Computed values

Formula  Space group  Case  Theory  Result
3C-SiC  F-43m  (110) surface, 15.5 Å film, hydrogen-capped  LDA  EA 3.5 eV
MgSiO3  C2/m  (100) surface, 10.3 Å film  PET-OMat-S+D3(BJ) (machine-learned potential)  γ_surf 1.3 J/m2